Computed values

crystal; system; method; remark; result
the reaction Si2H6* → 2 SiH3* on Co/Si-terminated CoSi(100) precovered with 8.5 Cl per nm²; 1.17 nm² cell; optB88-vdW//rev-vdW-DF2; "not checked against measurements; the surface itself rearranges; it may split as it lands"; surface reaction energy ΔE, each adsorbate in its own cell 0.77 eV
β-phase Si3N4(0001) with mixed surface termination, 6.0 NH2 plus 6.0 NH per nm²; "etch step (*N)SiF3 + HF(g) + HF(g) → *NH + HF(g) + SiF4(g) (HF breaking the last Si-N back bond, with a second HF as the proton's relay; once the site has reacted with 2 HF; the site also has a dative bond), 1.50 nm² cell"; HSE06-D3(BJ)//r²SCAN+rVV10; "not checked against measurements; the reference surface relaxed to a lower form"; "reaction energy at infinite separation of both reactants and products -0.48 eV; ΔE_rxn (separated reactants → adsorbed products, before desorption) -1.82 eV; energy required to desorb both product molecules into the gas phase 1.34 eV"
the reaction CH3CH2I* → CH2CH2I* + H* on Ir(111) precovered with 1.9 hfac per nm²; 1.61 nm² cell, hfac: hexafluoroacetylacetonate; optB88-vdW//rev-vdW-DF2; not checked against measurements; surface reaction energy ΔE, each adsorbate in its own cell 0.13 eV
reaction Al(Me-amd)* → Al* + Me-amd* on Al-terminated NiAl(100); Me-amd: N,N'-dimethylacetamidinate; RPBE//rev-vdW-DF2; this method puts whole depositions too far uphill; surface reaction energy ΔE, each adsorbate in its own cell -0.59 eV